Formula, Symmetry, Method, Computed energy gap [eV]
CsRb2MnO4, I-42m, SCAN0, 5.0
MgCdZnHgS4, Pmm2, SCAN+rVV10, 1.4